Computed values

Crystal & System & Functional & Remark & In 3d binding energy relative to the average for indium in the defect-free film [eV] \\
\hline
InGaZnO4 (amorphous, low density, 5.53 g/cm³) & In atom (with a share of the trapped electrons; neighbours O at 2.15, 2.15, 2.27 and 2.45 Å; nearest metal In at 2.97 Å; 3.25 Å from the defect) at interstitial H (charge -1; as a hydroxyl; nearest metals Ga at 2.4 Å, In at 2.6 Å, In at 2.7 Å, Ga at 2.7 Å and Ga at 2.9 Å) & LAK ΔSCF on r2SCAN geometries & not checked against measurements; a learned potential made the glass; metals trap two of the electrons, and in HSE06 such forms are almost never as stable as charge +1; without the cell's charged background, about 0.2 eV higher per unit of positive charge & -0.58 \\